Simulation summary

Calculations on the (100) surface of RhCu3 in I4/mmm (3.7 Å film) with PBEsol yield a surface energy γ of 2.03 J m-2.
With PBEsol, we obtain for Mo10W4NbTa in P4/mmm an E_form of -0.07 eV/atom.
With HSE06, we obtain for neutral Kr in an interstitial position in PdCsO6I in P312 (vs. pure elements, 27 atoms/cell) (remark: doubtful: it includes the strain energy of another functional's geometry) an E_form of 1.21 eV.
With HSE06, we obtain for a neutral Cs-site vacancy in CuCsS in Cmcm (cell size N_atoms = 36) a total magnetization of the cell of 1 μ_B and a maximum site-projected spin moment of 0.073 μ_B.
Calculations on a Pb substitutional on Ga (site 1 of 3) in Al4Ga3P6As in Cm (substituted fraction x = 1/9) with PBEsol yield an energy of substitution of 2.21 eV.
With SevenNet-0 (machine-learned potential), we obtain for GaScO3(10-10) surface in P6_3/mmc (thickness t = 5.7 Å) a surface energy γ of 0.72 J m-2.
Calculations on Al5Sc4Ba(101) surface in P4/mmm (thickness t = 13.6 Å) with r2SCAN yield a density of states within about 0.2 eV of the Fermi energy of 0.628 states/eV per atom.
Calculations on a Nb substitutional on Sc in Al2Ag3Sc in P6_3/mmc (substituted fraction x = 1/6) with r²SCAN+SOC yield a density of states within about 0.4 eV of the Fermi energy of 0.419 states/eV per atom.
Calculations on LuPdSi in Fdd2 with r2SCAN yield a density of states within about 0.4 eV of the Fermi energy of 0.522 states/eV per atom.
Calculations on In2IrSr(001) surface in Cmcm (thickness t = 8.0 Å) with PBEsol yield a surface energy γ of 0.98 J m-2.
With vdW-DF3-opt2, we obtain for PtLaGeSi in P2_1/m (remark: doubtful: it includes the strain energy of another functional's geometry) an E_form of -1.04 eV/atom.
Calculations on the (101) surface of Nb5Ir4Pd in P4/mmm (5.6 Å film) with HSE06 (remark: doubtful: it includes the strain energy of another functional's geometry) yield a surface energy γ of 2.94 J m-2.
With rev-vdW-DF2, we obtain for W substituting for Ta (site 1 of 2) in Ta2MoAlN2 in P21/m (1 in 8) (remark: doubtful: it includes the strain energy of another functional's geometry) an energy of substitution of 2.00 eV.
Calculations on Cu3CaSr2O6 in C2/m with rev-vdW-DF2 (remark: doubtful: it includes the strain energy of another functional's geometry) yield an energy relative to the composition-weighted average of SrCuO2 and CaCuO2 in their P4/mmm forms of 8.517 meV/atom.
Calculations on a neutral Hf-site vacancy (site 1 of 2) in NbTaHfN3 in P3m1 (cell size N_atoms = 48) with r2SCAN yield a density of states within about 0.4 eV of the Fermi energy of 0.237 states/eV per atom.
With BLYP+D3, we obtain for a neutral O interstitial in AlAgO2 in I-42d (vs. pure elements, 32 atoms/cell) (remark: doubtful: it includes the strain energy of another functional's geometry) an E_form of 0.99 eV.